Within r2SCAN with half a core hole, an O atom (neighbours In at 2.13 Å (which has 4 O), In at 2.13 Å (5 O), Zn at 2.17 Å (4 O), In at 2.27 Å (5 O); 2.28 Å from the defect) at an O vacancy (charge +2; the missing O was bonded to 3 In and 1 Ga; nearest metals In at 2.4 Å, In at 2.6 Å, Ga at 2.7 Å, In at 3.0 Å and Zn at 3.6 Å) in amorphous InGaZnO4 of low density (4.75 g/cm³) (1 eV broadening, energy scale calibrated to ZnO's measured peak) (remark: such values missed their lab check; a learned potential made the glass; the structure isn't a minimum in HSE06; includes a lasting rearrangement of the glass) is found to have an onset of the O K-edge absorption (where the cross-section reaches 0.25 Mb) of 531.23 eV, a centroid of the O K-edge absorption (over 528 to 548 eV) of 538.24 eV, a peak energy of the O K-edge absorption (1st of 3 peaks) of 533.0 eV, a peak energy of the O K-edge absorption (2nd of 3 peaks) of 536.9 eV and a peak energy of the O K-edge absorption (3rd of 3 peaks) of 539.7 eV. Within LAK with a full core hole on r2SCAN geometries, an O atom (of a hydroxyl; neighbours Ga at 1.85 Å (which has 4 O), In at 2.21 Å (6 O); H at 1.000 Å; 1.0 Å from the defect) at interstitial H (charge +1; as a hydroxyl; nearest metals Ga at 2.4 Å, In at 2.6 Å, In at 2.9 Å, Zn at 3.0 Å and Ga at 3.1 Å) in amorphous indium gallium zinc oxide with an atomic ratio of In:Ga:Zn = 2:3:1 (1 eV broadening, energies calibrated against the measured ZnO peak) (remark: such values missed their lab check; a learned potential made the glass; includes a lasting rearrangement of the glass) is found to have an onset of the O K-edge absorption (where the cross-section reaches 0.25 Mb) of 533.40 eV, a centroid of the O K-edge absorption (over 528 to 548 eV) of 539.64 eV, a peak energy of the O K-edge absorption (1st of 3 peaks) of 535.8 eV, a peak energy of the O K-edge absorption (2nd of 3 peaks) of 538.2 eV and a peak energy of the O K-edge absorption (3rd of 3 peaks) of 543.5 eV.